HSE06 predicts that a (112̄0)-oriented UBi₂O₆ surface (#164) (d_slab = 7.7 Å) has an IP of 6.00 eV.